Calculated properties

GaAlFe6Si4 in I4/mmm, #139, uniaxial strain ε = +1.5% along [001] by HSEsol → cell volume per atom 10.3 Å3/atom
BiYNa2Se4 in P2/m, #10 by SOGGA11 (remark: without LO-TO splitting) → highest optical phonon frequency at Γ 207 cm-1